Calculated properties

| Crystal | Symmetry | System | Theory | Remark | Calculated bandgap energy [eV] |
|---|---|---|---|---|---|
| MnIn | P6/mmm | uniaxial [11-20] strain of +2% | r²SCAN | - | 0.00 |
| Hf3Rh | Fm-3m | at the lattice parameters of Nb3Rh | HISS | - | 0.00 |
| Ta6O | C2/m | -1.2% isotropic strain within the (001) plane | HSE06 | - | 0.00 |
| La3Tl3S3TeSe2 | Cm | - | DD-r2SCANH | - | 2.71 |
| CsIrS2 | R3m | - | HSE06 | - | 2.35 |
| LaRh2GaGe | I4mm | - | OFR2 | - | 0.00 |
| NiGe2 | Fm-3m | at the lattice parameters of NiSi2 | LDA | - | 0.00 |
| Be2PN3 | Cmc21 | uniaxial [001] strain of +0.75% | HSE06 | - | 6.30 |
| Cs2SnHgCl6 | R-3 | at the lattice parameters of Cs2SnHgBr6 | TASK | - | 1.28 |
| Ga4Al2P3As3 | P-4m2 | under uniaxial strain of +4.5% in the [100] direction, other dimensions fixed | r²SCAN | - | 1.33 |
| KRh2P2 | I4/mmm | - | r²SCAN | - | 0.00 |
| Mg3NbIr4 | P4/mmm | - | BEEF-vdW | - | 0.00 |
| CaPd3B | P4mm | +3% shear deformation between [001] and [110] | mBEEF | - | 0.00 |
| CdZn2Te3 | Cc | (001) in-plane biaxial strain of +1.5%, no out-of-plane cell relaxation | HSE06 | - | 1.76 |
| AgAl3Sb2Te2 | P-4m2 | - | DSH | - | 1.72 |
| BaNiO3 | P63mc | - | r²SCAN | doubtful | 1.66 |